First-principles data

hydroxylated anatase TiO₂(001) surface (4.7 terminal OH/nm²), F atom (bonded to Ti of the surface) of intact adsorbed ClF3, adsorbed at an areal density of 0.78/nm² by HSE06 ΔSCF on r2SCAN+rVV10 geometries (remark: not checked against measurements; the real surface's full reconstruction is left out; partly dissociated, with a bond stretched by over 18%) => F 1s core-electron binding-energy shift relative to molecular ClF₃ in the gas phase, F bound to Cl, mean over 3 atoms -3.34 eV
Cl on O's site in amorphous In-Ga-Zn oxide (In:Ga:Zn = 4:2:3), at an O site originally bonded to Ga at 1.89 Å, Ga at 1.92 Å, In at 2.29 Å, In at 2.30 Å by hybrid DFT (HSE06) (remark: a learned potential made the glass; not checked against measurements; one site in one model; may include the glass's own relaxation) => Fermi level, counted upwards from the conduction band minimum, at which the ion takes two electrons and parts into a neutral O vacancy and a distant ion (charge +1) 0.51 eV
RuH(PF₃)* → RuH* + PF₃* on Al/Ru-terminated RuAl(110) by harmonic transition-state theory on rev-vdW-DF2 (remark: this method missed its lab check on barriers; the saddle has no imaginary mode on a rigid slab) => log10 of the backward rate constant in site⁻¹ s⁻¹ at 300 °C and unit coverages 12.1
amorphous indium gallium zinc oxide with an atomic ratio of In:Ga:Zn = 1:2:1, O atom (bonded to 1 In, 1 Ga and 2 Zn; 3.42 Å from the defect) at an O vacancy with one H 3.9 Å away (charge -1; as H on metal; the missing O was bonded to 1 In, 2 Ga and 1 Zn; the metals nearest to the vacant site are Ga at 1.8 Å, In at 2.0 Å, In at 2.2 Å, Zn at 2.5 Å and In at 3.2 Å) by LAK on r2SCAN geometries (remark: such values missed their lab check; a learned potential made the glass; the structure isn't a minimum in HSE06; metals trap two of the electrons, and in HSE06 such forms are almost never as stable as charge +1) => nuclear quadrupole coupling constant C_Q of ¹⁷O 1.28 MHz
Co (cobalt metal) (Fm3̄m, #225), phosphorus hopping between interstitial positions, ferromagnetic state, at 1 bar PH₃ and 1 bar H₂, dilute-solution approximation, ignoring compound formation by PBEsol + harmonic transition-state theory on rescaled RPBE geometries and vibrations (remark: not checked against measurements) => log₁₀ of the permeability Φ (atoms m⁻¹ s⁻¹) at 100 °C -5.6, log₁₀ of the permeability Φ (atoms m⁻¹ s⁻¹) at 400 °C 7.5, log₁₀ of the permeability Φ (atoms m⁻¹ s⁻¹) at 800 °C 13.8
Si₀.₅Ge₀.₅(100)-(2×1), with one Cl on each dimer atom, etch step (*Ge)(*Si)SiCl2 + Cl(g) → (*Ge)SiCl3 + *Si• (Cl• breaking the Si-Si back bond; once the site has reacted with 1 Cl2), 1.22 nm² slab cell by r2SCAN+rVV10 (remark: includes the strain of a crowded layer; one random arrangement of the alloy; without the halogen atom's spin-orbit coupling) => ZPE correction to the adsorption energy before reaction 0.01 eV
wurtzite GaN (P63mc), interstitial W, charge +1, spin 1/2, about Cs symmetry, nucleus: Ga with 4 N at 1.89 to 1.98 Å and 1 W at 2.71 Å, 2.71 Å from the atom with the most spin by hybrid DFT (HSE06) (remark: the isotropic part lacks core polarization) => ⁶⁹Ga A-tensor eigenvalue of least magnitude -13.3 MHz, intermediate-magnitude principal value of the ⁶⁹Ga hyperfine tensor -18.5 MHz, ⁶⁹Ga principal hyperfine coupling constant (largest in magnitude) -22.2 MHz
gas-phase abstraction pathway from Ta(CH₃)₃Cl₂ + Cl to Ta(CH₂)(CH₃)₂Cl₂ + HCl by ωB97X-D3(BJ) => Hirshfeld partial charge on the Ta atom of the first product 0.65 e, r(Cl–H) for the bond formed in the second product 1.28 Å, Mayer bond order (MBO) of the newly formed Cl–H bond in the second product 0.99, Hirshfeld atomic charge of Cl in the second reaction product -0.13 e
SiO₂ on (11̄00) GaN, Si atom (bonded to 3 O at 1.65 to 1.67 Å and 1 Si at 2.44 Å; 1.3 Å from the defect's centre; 5.7 Å into the amorphous SiO2 from the interface) at an O vacancy (charge 0; 5.5 Å into the amorphous SiO2 from the interface) in a stack by HSE06 ΔSCF (remark: atoms' shifts narrowly missed their lab check; one small model of the interface; the frozen core made Si's shifts 12% too large in test molecules) => Si 2p chemical shift relative to the same atom in the absence of the defect -0.50 eV
AlSb (aluminium antimonide), substitutional chlorine impurity at the antimony site, charge state 0, off-center Cl resembling a vacancy-interstitial pair, defect density 1e20 cm⁻³ by r2SCAN + T-matrix and Boltzmann transport (remark: this method missed its lab check) => average phonon-defect scattering rate at 0.5 THz 0.34 ns⁻¹, average phonon-defect scattering rate at 1 THz 6.8 ns⁻¹, average phonon-defect scattering rate at 1.5 THz 60 ns⁻¹, average phonon-defect scattering rate at 2 THz 69 ns⁻¹, average phonon-defect scattering rate at 3 THz 110 ns⁻¹
short-circuited TiN(111)/Pca2_1-ZrO₂(001)/TiN(111) heterostructure with each electrode terminated by its Ti plane, 8 cation planes thick, rock-salt TiN strained to fit the film, abrupt single-domain model, polarization counted from cubic fluorite, with 1/2 N added for each outermost cation at its top interface, polarized away from the top interface by r2SCAN+rVV10 (remark: not checked against measurements; a band edge is near the Fermi level in r2SCAN+rVV10, so carriers may spill into the film) => polarisation along the film normal at mid-thickness as a proportion of its bulk value 83 %
monoclinic HfO2 (P21/c), Ba on Hf's site next to Ta on Hf's site, net spin 1 μB at charge -2 and 2 μB at charge -3 by DFT (r2SCAN) (remark: the spin is unsure; the pair isn't bound at some charges; one charge would lose its carrier to a band; such barriers missed their lab check, and real ones can be far lower) => classical barrier for electron capture at charge state -2 (configuration-coordinate diagram) 0.28 eV
decomposition of adsorbed SiH₃CH₃ to adsorbed SiH₂CH₃ and adsorbed H on silicon-terminated NbSi₂(101̄2) with 13.7 preadsorbed silicon atoms per square nanometer, slab cell with a surface area of 1.53 nm² by harmonic transition-state theory on r2SCAN+rVV10//rev-vdW-DF2 (remark: the same calculation in rev-vdW-DF2 missed its lab check on clean surfaces' barriers; the layer has a lower arrangement that the search missed) => log10 of the forward rate constant in s⁻¹ at 200 °C 5.6, log10 of the forward rate constant in s⁻¹ at 300 °C 6.6, log10 of the forward rate constant in s⁻¹ at 400 °C 7.4, log10 of the backward rate constant in site⁻¹ s⁻¹ at 300 °C and unit coverages -1.4, log10 of the probability of reaction per surface impingement from the gas at 300 °C -5.1
monoclinic ZrO2 (P21/c), Ti on Zr's site next to interstitial O, in its lowest form at each charge by DFT (r2SCAN) (remark: not checked against measurements) => (+1/0) defect level above the top of the valence band 0.68 eV, ∂(ε(+1/0) − E_VBM)/∂P 11 meV/GPa, d[EC − ε(+1/0)]/dP -10 meV/GPa
regular O atom (as a self-trapping site) near the interface of amorphous HfO2 on amorphous SiO2, a-HfO₂ side, 0.6 Å from interface 2, local coordination 1 Hf + 1 Si by hybrid DFT (HSE06) (remark: one site in one model; the glass itself may hold the carrier; this method missed its lab check; includes rebonding) => vertical charge transition level above the VBM of amorphous HfO₂ (charge +1 → 0) 1.79 eV, E_relax after vertical transition (+1 → 0) 1.58 eV, total mass-weighted displacement, +1/0 8.0 amu^½ Å
bixbyite diindium trioxide (Ia3̄, #206), fluorine interstitial defect, charge state -1, C3 symmetry by HSE06 at r2SCAN's lattice => average distance between the defect F and its 3 neighbouring In atoms in a supercell of 80 lattice sites sampled at a single k-point 2.216 Å